Q: What does r²SCAN-L give for Ta10Ge7 (P-31m, trigonal) (remark: doubtful: it includes the strain energy of another functional's geometry)?
A: The formation energy is -0.25 eV per atom.

Q: What does DFT (PBEsol) give for LiPdH (P4/mmm)?
A: The formation energy is -0.44 eV per atom.

Q: What does GAM give for Rb3K2CuAsP (R3m, rhombohedral)?
A: The formation energy is -0.07 eV per atom.

Q: What does rev-vdW-DF2 give for V2SeS3H2 (Pm, monoclinic)?
A: The formation energy is -0.70 eV per atom.

Q: What does PET-OMat-S (machine-learned potential) give for Pt2B (P63/mmc)?
A: The formation energy is -0.19 eV per atom.

Task: estimate the SOGGA result for HfZr3Nb2V2N8 (P1, triclinic).
Answer: formation energy -1.57 eV per atom

Task: estimate the DFT (PBEsol) result for V2MnPd6 (C2/m, monoclinic) (remark: doubtful).
Answer: formation energy -0.22 eV per atom

Q: What does MACE-MPA-0 (machine-learned potential) give for BeZn7Te8 (Amm2, orthorhombic)?
A: The formation energy is -0.48 eV per atom.

Task: estimate the PET-OMat-S (machine-learned potential) result for Nb6Mo5Ge (Immm, orthorhombic).
Answer: formation energy -0.12 eV per atom

Task: estimate the optB88-vdW result for Nb3W2Mo3 (P-1, triclinic) (remark: doubtful: it includes the strain energy of another functional's geometry).
Answer: formation energy -0.11 eV per atom

Q: What does DFT (PBEsol) give for Ba2MgGa2As4 (C2/m, monoclinic)?
A: The formation energy is -0.73 eV per atom.

Q: What does r²SCAN+rVV10 give for a sheet of FePd2O6 (P-31m) (1 layer)?
A: The formation energy is -0.63 eV per atom.

Q: What does HSE06 hybrid DFT give for Hf4Mn2Fe3Co3 (P-1, triclinic) (remark: doubtful: it includes the strain energy of another functional's geometry)?
A: The formation energy is -0.02 eV per atom.

Q: What does DFT-LDA give for Pb4CdSTe4 (R-3m) (remark: doubtful: it includes the strain energy of another functional's geometry)?
A: The formation energy is -0.40 eV per atom.

Q: What does r²SCAN+rVV10 give for InGa4As5 (I-4m2, tetragonal)?
A: The formation energy is -0.41 eV per atom.

Q: What does HSE06 hybrid DFT give for Zr3InB (Pm-3m, cubic)?
A: The formation energy is -0.53 eV per atom.

Q: What does r2SCAN meta-GGA give for Au6Ag2Zn3 (C2/m)?
A: The formation energy is -0.14 eV per atom.

Experimentally, MgWO4 (P2/c) has a formation enthalpy of -1517 kJ/mol (298 K).
Task: estimate the WC result for MgWO4 (I41/a) (remark: doubtful: it includes the strain energy of another functional's geometry).
Answer: formation energy -2.38 eV per atom

Q: What does DFT (PBEsol) give for Fe11Co (P-6m2, hexagonal)?
A: The formation energy is -0.01 eV per atom.

Task: estimate the r²SCAN+rVV10 result for WMo2STeSe4 (Cm).
Answer: formation energy -0.67 eV per atom

Task: estimate the HSE06 hybrid DFT result for MnCu3O4 (Fmmm, orthorhombic) (remark: doubtful).
Answer: formation energy -0.89 eV per atom

Q: What does r2SCAN meta-GGA give for Zn4Se2STe (I-42m, tetragonal)?
A: The formation energy is -0.80 eV per atom.

Task: estimate the r²SCAN+D3(BJ)-ATM result for VCu2 (I4/mmm, tetragonal).
Answer: formation energy 0.09 eV per atom

Q: What does PET-OMat-S (machine-learned potential) give for AuIn3 (Pmmn, orthorhombic) (remark: doubtful: it relaxed to a cell whose proportions differ from the given one's by over 8%)?
A: The formation energy is -0.12 eV per atom.